Calculated properties

According to r²SCAN, EuAuGe [P6̄m2] has a magnetization M of 0.0 μB/atom.
At the LDA level, HoNi₂Ge₂ [I4/mmm] (compare: elements) (remark: 4f levels left out) shows a V_0 (LDA) of 14.97 Å³ per atom and an E_f (LDA) of -0.765 eV atom⁻¹.
According to r2SCAN with spin-orbit coupling, TlYSe2 [R-3m] has a valence-band-edge spin splitting calculated with r²SCAN of 0.000 meV, an α_R (VBM, r2SCAN) of 0.00 eV Å, a r²SCAN spin-splitting energy ΔE at the CBM of 0.000 meV, a Rashba parameter at the conduction band minimum (r2SCAN) of 0.00 eV Å and a valence-band-edge valley splitting calculated with r²SCAN of 0.000 meV.
According to GGA-PBE, KNi₂Se₃ [R3̄m] has a formation energy of -0.5 eV atom⁻¹.
At the r²SCAN level, FeTa₄S₈ [P6₃/mmc] shows a mass per unit volume of 7.33 g/cc and a cohesive energy (E_coh) of 5.80 eV atom⁻¹.
At the HSE level, BeSiO₃ [Ama2] shows a calculated lowest direct bandgap of 6.99 eV, a mass per unit volume of 2.33 g/cc and an E_compound − E_competing phases of 107 meV/atom.
At the HSEsol level, AgS [Cmce] shows a calculated VBM–CBM gap of 2.0 eV.
According to HSEsol, CsLuSiS₄ [P2₁/c] has a magnetization M of 0.0 μB/atom.